DFT results

Compound & System & Functional & Remark & Result \\
\hline
freestanding (111)-oriented Hf$_{0.5}$Zr$_{0.5}$O$_{2}$ thin film 5 cation layers thick, cut from the ferroelectric orthorhombic Pca2_1 phase & polar axis c, Hf and Zr in alternate planes, in-plane lattice relaxed, with areas as cut, bare & LDA on r²SCAN+rVV10 geometries & not checked against measurements & E$_{rel}$ of the parent crystal (reference: bulk monoclinic P21/c) 43.3 meV per cation; vacuum level of the positively polarized surface relative to the negatively polarized surface -1.92 eV \\
a free-standing (001) film of 6 cation layers cut from polar orthorhombic (Pca21) HfO2 & polar axis c, 1×2 cell, with 1 × (OH⁻ added on the positive face and H⁺ added on the negative face) per 52 Å² cell & PBEsol on r²SCAN+rVV10 geometries & not checked against measurements & E$_{rel}$ of the parent crystal (reference: bulk monoclinic P21/c) 60.0 meV per cation \\
a free-standing (101) film of 8 cation layers cut from polar orthorhombic (Pca21) ZrO2 & polar axis c, with 3 HCl taken up on each face per 37 Å² cell & LDA on r²SCAN+rVV10 geometries & not checked against measurements & E$_{rel}$ of the parent crystal (reference: bulk monoclinic P21/c) 40.1 meV per cation \\